β-Ga2O3 [C2/m], N on O's site next to S on O's site, charge +3, at a 3-fold site of O, C1 symmetry by PBEsol at r2SCAN's lattice => N–S bond length at the defect (80-site supercell, single k-point) 1.632 angstrom